DFT results

Task: estimate the HSEsol result for tetragonal TiAl2 (I41/amd).
Answer: DOS within ~0.4 eV of E_F 0.328 states/eV per atom

Q: What does r2SCAN+SOC give for a neutral ruthenium antisite on the niobium site in tetragonal Nb2RuIr9 (P4/mmm) (periodic cell with 48 atoms)?
A: The DOS within ~0.4 eV of E_F is 0.734 states/eV per atom.

Task: estimate the LDA result for monoclinic LaYFe2CSi2 (Cm).
Answer: DOS within ~0.4 eV of E_F 0.531 states/eV per atom

Task: estimate the HSE06 result for monoclinic UCo3 (C2/m).
Answer: DOS within ~0.4 eV of E_F 0.760 states/eV per atom